Crystal, Symmetry, Functional, V/N [Å³/atom]
Ga2GeSe, I-42d, r²SCAN, 23.8
hexagonal Zr₇Ni₃, P6₃mc, r²SCAN, 19.6
ThGeSe, I4/mmm, r²SCAN, 24.2
cubic Ti₃ZnO, Pm3̄m, r²SCAN, 13.7
hexagonal LaIr₃Ge₂, P6/mmm, r²SCAN, 17.7
monoclinic Ba₂SrWO₆, C2/m, r²SCAN, 15.8
rhombohedral Hf₄C₃P, R3̄m, r²SCAN, 13.8
rhombohedral GdTaC₂, R3̄m, r²SCAN, 13.4